We ran PET-OMat-S (machine-learned potential) on the (11-20) facet of MgCd₂S₂Se in No. 156 (4.2 Å film) and found that its surface energy γ is 0.31 J/m².